Q: What does MACE-MPA-0 (machine-learned potential) give for hexagonal GaBaGe [P-6m2, no. 187]?
A: The mean atomic volume is 28 Å³ per atom.